Simulation summary

Ra2PdH6 (Cmce, no. 64) by r²SCAN shifted to the HSE06 gap -> direct optical absorption onset E_onset at 1 μm⁻¹ 2.88 eV, computed E_onset − Eg 0.02 eV, direct optical absorption onset E_onset at 10 μm⁻¹ 2.97 eV, direct optical absorption coefficient α at λ = 589 nm 0.00 per μm, ideal solar cell efficiency η (thickness L = 0.5 μm, direct absorption) 5.9 %
ScZr2B6 (P6/mmm, no. 191) by DFT-r2SCAN -> shortest B–B distance 1.82 Å, distance between the nearest scandium and boron atoms 2.54 Å, distance between the nearest zirconium and boron atoms 2.54 Å